Computed values

With ωB97M-V//ωB97X-D3(BJ), we obtain for the gas-phase dissociation HfCl3(OEt) → HfCl2(OEt) + Cl (remark: not checked against measurements) a D_0 of 5.31 eV.
Calculations on the gas-phase dissociative ionization e⁻ + SiMe2Br2 → SiMe2Br + Br⁺ + 2 e⁻ with CCSD(T)//ωB97X-D3(BJ) (remark: not checked against measurements) yield a thermodynamic threshold (T = 0 K) of 15.80 eV.
With DD-PBE0 on HSE06 geometries, we obtain for an interstitial carbon atom in baddeleyite (zirconium(IV) oxide) (charge state +1, total spin 1/2, approximate point group C1) (remark: this charge is never the stable one) a total net spin on carbon atoms of 0.56 electrons, a total net spin on oxygen atoms of 0.29 electrons and a total net spin on zirconium atoms of 0.15 electrons.
With DFT-r2SCAN, we obtain for the (10-11) twin boundary in corundum Al2O3 (remark: a lower structure may exist) a radius of the largest interstitial hole, to the nearest nucleus of 1.96 Å.
Calculations on the gas-phase dissociative electron attachment e⁻ + BMe2Et → BMe2⁻ + C2H5 with r²SCAN-D4//ωB97X-D3(BJ) (remark: not checked against measurements) yield a thermodynamic threshold (T = 0 K) of 4.03 eV.
With RPBE//rev-vdW-DF2, we obtain for the reaction Ni(PF3)4* → Ni(PF3)3* + PF3* on Ni/Si-terminated NiSi(111) precovered with 13.0 Si per nm² (1.54 nm² cell) (remark: this method puts whole depositions too far uphill; the search may have missed a lower arrangement of the layer) a reaction energy for separately adsorbed reactants and products of 0.26 eV.
With DFT-r2SCAN, we obtain for a pair made of zirconium replacing silicon and an interstitial hydrogen atom in low quartz (silicon(IV) oxide) (net charge +1 e) a Bader charge of one O atom 3.1 Å from the defect center of -1.61 e, a mean Bader charge per atom for 3 O atoms lying 3.4 Å from the defect center of -1.62 e, a Bader charge of one Si atom 3.6 Å from the defect center of 3.22 e, a Bader charge of one O atom 3.6 Å from the defect center of -1.62 e, a mean Bader charge per atom for 2 Si atoms lying 3.9 Å from the defect center of 3.23 e and a Bader charge of one O atom 3.9 Å from the defect center of -1.62 e.
With r²SCAN+rVV10, we obtain for a free-standing h-BN monolayer with one N vacancy and one Si atom on its surface (the relaxed defect's two sides differ, and one is called the upper, where it lands from above) a height above the sheet's mid-plane of 1.38 Å, a net Bader charge of silicon of 1.51 e, a magnetic moment in the PAW sphere of Si of 0.28 μB, a minimum Si(guest)–B(sheet) distance of 1.95 Å, a maximal single-atom displacement in the host sheet of 1.27 Å and a total m_spin of 1 μ_B.
Calculations on S-substitutional F in freestanding ML 1T-SnS₂ with dielectric-dependent range-separated hybrid r²SCAN (remark: depends on the cell's size; such values missed their lab check) yield a trap level Et − Ev (0/+1) of 2.58 eV, a trap depth Ec − Et (0/+1) of 1.01 eV and a defect level ε(+1/0) with respect to the vacuum level of -5.45 eV.
Calculations on cleavage of adsorbed cyclo[CH(SiI)CHCHCHCH] into adsorbed cyclopentadienyl and adsorbed SiI on the mixed Co/Si-terminated CoSi(100) surface with r²SCAN+rVV10//rev-vdW-DF2 (remark: not checked against measurements; the slab's lower magnetic state isn't used) yield a reaction energy for separately adsorbed reactants and products of 0.28 eV.
With r²SCAN+rVV10, we obtain for the reaction Si2H6(g) + H* → Si2H5* + H2(g) (exchange with a surface group; the molecule's Si atom gives one of its own H atoms to the leaving group, and takes the surface's) at a surface Si atom that is rebonded to a step on H-covered Si(001)-2×1 with rebonded SB steps (4.73 nm² cell) a ZPE contribution to the surface reaction barrier Ea, referenced to the adsorbed reactant of -0.11 eV, a ZPE correction to the apparent activation barrier, measured from the separated reactants of -0.08 eV, a zero-point correction to E_ads before reaction of 0.03 eV and a ZPE contribution to the overall reaction energy, with reactants and products both at infinite separation of -0.11 eV.
With transition-state theory on r²SCAN+rVV10, we obtain for the reaction Mo(C6H6)2 → Mo(C6H6)* + C6H6 at a full inhibitor layer of acetic acid (bound by AcOH + NH2* → C2H3O2* + NH3; 4.3 per nm²) on amorphous Si3N4 with 4.3 NH2 and 4.3 NH per nm² (1.16 nm² cell, gas at 10 Pa) (remark: not checked against measurements; from a constrained structure, not a true saddle; its edge-sharing tetrahedra may be unusually reactive; one patch of a glass that a learned potential made; the slab has a lower form; the true top may be higher; with estimated vibrations) an Arrhenius activation energy Ea with the adsorbed state as initial state, T = 250 °C of 1.20 eV, a log10 of the first-order pre-exponential factor for reaction of the adsorbed species in s⁻¹ at 250 °C of 12.2 and a decadic logarithm of the rate coefficient in s⁻¹ for reaction out of the adsorbed state at 250 °C of 0.6.
Calculations on slip by 1/3[-12-10] on (10-10) in Hf (space group P63/mmc) (under 2% compressive biaxial strain in the plane) with LDA on r²SCAN geometries (remark: not checked against measurements) yield an unstable stacking-fault energy, relaxed only along the normal of 200 mJ/m².
With rev-vdW-DF2, we obtain for lone bismuth atom on a free-standing one-layer 1H-NbS₂ membrane with one missing S atom in the top face (remark: the same calculation in r2SCAN+rVV10 missed its lab check) a maximum binding energy over all sites, relative to the free atom (positive = bound) of 2.96 eV, an ETS (through-sheet penetration, free atom = 0) of 1.81 eV, an E_f at the lowest-energy site (μ_Bi = bulk Bi) of -0.18 eV, a transition-state energy of through-layer migration, bulk bismuth as reference of 4.60 eV, a lowest-energy-site energy with respect to an adatom on the pristine monolayer of -0.12 eV and a transition-state energy for passing through the sheet, relative to an adatom on the pristine sheet of 4.66 eV.
Calculations on the etch step (*Ge)GeF3 + F2(g) → *GeF + GeF4(g) (F2 breaking the last Ge-Ge back bond; once the site has reacted with 2 F2) on Si₀.₅Ge₀.₅(100) 2×1 with a single F bonded to each dimer atom (in-plane supercell area: 1.22 nm2) with r²SCAN+rVV10 (remark: one random arrangement of the alloy) yield a length of the Ge–F bond formed in the reaction, in the product geometry of 1.76 Å.
With LAK on r²SCAN geometries, we obtain for an In atom (bonded to 5 O; to 6 O without the defect; 1.89 Å from the defect) at an O vacancy (charge 0; the missing O was bonded to 2 In and 1 Zn; nearest metals Zn at 1.6 Å, In at 1.9 Å, In at 1.9 Å, Ga at 3.3 Å and Zn at 3.6 Å) in a-InGaZnO₄ obtained at a quenching rate of 3 K ps⁻¹ (remark: such values missed their lab check, which had only other elements; a learned potential made the glass) a C_Q(¹¹⁵In) of 141 MHz.